First-principles data

Q: What does r²SCAN+rVV10 give for amorphous Hf91Sc9 oxynitride with 29% N (remark: a learned potential made the glass)?
A: The mass density ρ_m is 9.403 g/cm³, the Young's modulus E is 166.370 GPa, the mean coordination of the cations is 6.035, the bond length (mean) is 2.128 Å and the formation energy E_f is -3.111 eV/atom.

Q: What does r²SCAN+rVV10 give for amorphous Sn51Ga49 oxide (remark: a learned potential made the glass; this method failed its lab check; its conductivities tend to be low)?
A: The AF thermal conductivity at 600 K is 0.984 W m⁻¹ K⁻¹.

Task: estimate the r²SCAN+rVV10 result for amorphous La2O3-ZrO2-Al2O3-HfO2 (23.3 mol% HfO2, 20.5 mol% La2O3 and 16.4 mol% Al2O3, balance ZrO2) (remark: a learned potential made the glass).
Answer: dens. 5.98 g/cm³

Task: estimate the r²SCAN+rVV10 result for amorphous Zr91Ta9 oxide (remark: a learned potential made the glass; this method failed its lab check; its conductivities tend to be low).
Answer: AF thermal conductivity at 100 K 0.494 W m⁻¹ K⁻¹, AF thermal conductivity at 150 K 0.710 W m⁻¹ K⁻¹, AF thermal conductivity at 200 K 0.864 W m⁻¹ K⁻¹, AF thermal conductivity at 250 K 0.971 W m⁻¹ K⁻¹, AF thermal conductivity at 400 K 1.14 W m⁻¹ K⁻¹ and AF thermal conductivity at 500 K 1.19 W m⁻¹ K⁻¹

Task: estimate the HSE06 result for Cl at an interstitial site (Cl_i) in amorphous Al0.25Hf0.125O0.625 (mean over sites, Fermi level at the valence band's top, against Cl2 molecules) (remark: this method failed its lab check; a learned potential made the glass).
Answer: E_f (q = +1) 0.00 eV, E_f (q = 0) 1.80 eV and E_f (q = -1) 3.16 eV

Task: estimate the r²SCAN+rVV10 result for amorphous Te36S25Se25Ge14 (remark: a learned potential made the glass; this method failed its lab check; its conductivities tend to be low).
Answer: AF thermal conductivity at 300 K 0.131 W m⁻¹ K⁻¹ and thermal diffusivity at 300 K 0.106 mm²/s

Q: What does r²SCAN+rVV10 give for amorphous Bi2O3-PbO-ZrO2 (33.3 mol% Bi2O3 and 18.7 mol% ZrO2, balance PbO) (remark: a learned potential made the glass; the cells have voids)?
A: The harmonic c_V at 500 K is 0.261 J/(g K) and the harmonic c_V at 600 K is 0.266 J/(g K).

Q: What does r²SCAN+rVV10 give for amorphous Ti61Ge22Nb17 oxide (remark: a learned potential made the glass; this method failed its lab check; its conductivities tend to be low)?
A: The AF thermal conductivity at 300 K is 0.958 W m⁻¹ K⁻¹ and the thermal diffusivity at 300 K is 0.401 mm²/s.